Formula & Symmetry & Theory & Electron effective mass [m₀] \\
\hline
S2 Se1 Y2 & C2/m, No. 12 & r²SCAN+D3(BJ) & 0.44 \\
Zn3Se2Te & P3m1 & optPBE-vdW & 0.07 \\